Calculated properties

| crystal | symmetry | case | functional | remark | energy of substitution [eV] |
|---|---|---|---|---|---|
| BiRhF6 | R-3 | Hf substituting for Bi, 1 in 4 | r2SCAN+D3(BJ) | - | -5.98 |
| rocksalt cadmium selenide | - | Pt_Cd center, 1 out of 27 | optB88-vdW | doubtful: it includes the strain energy of another functional's geometry | 0.68 |